Within r2SCAN+rVV10, Ba3SrBi2S (Immm) is found to have a mean Ba Bader volume of 32.9 Å3, a mean Sr Bader volume of 21.6 Å3, a mean Bi Bader volume of 71.6 Å3 and a mean S Bader volume of 30.7 Å3. Within r2SCAN+rVV10, NaLi2SbBr6 (R3) is found to have a mean Na Bader volume of 9.6 Å3, a mean Li Bader volume of 3.9 Å3, a mean Sb Bader volume of 20.8 Å3 and a mean Br Bader volume of 38.4 Å3. Within r²SCAN, Sn₄Au₃Ba₂Ge (P-4m2, No. 115) is found to have an ε″ (interband, 3 eV) of 12 and an ε″ (interband, 5 eV) of 5.7. Ga₈Cu₄Y (I4/mmm, No. 139) was studied in r²SCAN, where its CIELAB lightness L* equals 88, its a* equals 0.00, its color parameter b* equals 0.00 and its C*ab equals 1. Within r²SCAN, AuPt₆Rh (P4/mmm, No. 123) is found to have an E_form of 0.0 eV per atom. RuFe₂I₈ (C2/m, No. 12) was studied in r2SCAN+U+rVV10, where its effective mass of electrons along the crystallographic c axis equals 1.5 mₑ. Rb₂FrF₃ (Immm, No. 71) was studied in r²SCAN, where its m*h,b equals 0.50 mₑ. C11H11ClN2O2S (P-1) was studied in r2SCAN+rVV10, where its nearest-neighbour bond length d(C–Cl) equals 1.74 angstrom. Within r²SCAN, Ga₂Au₃Ca₂ (Cmcm, No. 63) is found to have an absorption cross section per unit volume of a small sphere in water from 400 to 700 nm of 22 μm²/μm³ and an absorption cross section per unit volume of a small sphere in water from 700 to 1350 nm of 5.8 μm²/μm³. Ti₂Te (Cmcm, No. 63) was studied in r²SCAN, where its CIELAB lightness L* equals 78, its a* equals 0.00, its color parameter b* equals 1 and its C*ab equals 1. Within r²SCAN, Ca₆As₃O₂ (I4/mmm, No. 139) is found to have a CIELAB lightness L* of 47, an a* of -5, a color parameter b* of -9 and a C*ab of 10. Within r²SCAN, FeMn₃S₆ (R-3, No. 148) (remark: metallic, and in good metals electrons carry most of the heat) is found to have a Pugh's ratio B/G of 1.51, a P-wave velocity VP of 5.18 km/s, a S-wave velocity VS of 3.07 km/s, a mean acoustic wave velocity of 3.40 km/s, a Debye temp. of 389 K and a minimum lattice thermal conductivity of 0.93 W/m-K. CsOH (P2₁/m, No. 11) was studied in r2SCAN+rVV10, where its me* equals 0.39 mₑ. InCo₂Nb₂Sb (I-42d, No. 122) was studied in r²SCAN, where its 5p orbital population per In atom (occupied states) equals 2.4, its occupied In 5p band centre relative to the VBM equals -2.19 eV, its 5s orbital population per Sb atom (occupied states) equals 1.4, its occupied Sb 5s band centre relative to the VBM equals -10.42 eV, its 5p orbital population per Sb atom (occupied states) equals 3.5 and its occupied Sb 5p band centre relative to the VBM equals -3.89 eV. Within r²SCAN, Hg₂LiCs₃F₉ (P-3m1, No. 164) is found to have a calculated Eg (insulating spin channel) of 3.17 eV. C₁₆H₁₄Br₂CuN₂O₄ (C2/c, No. 15) was studied in r2SCAN+rVV10, where its mean N Bader volume equals 11.3 Å3, its mean H Bader volume equals 6.5 Å3, its mean Cu Bader volume equals 11.2 Å3, its mean C Bader volume equals 9.5 Å3, its mean O Bader volume equals 13.4 Å3 and its mean Br Bader volume equals 34.2 Å3.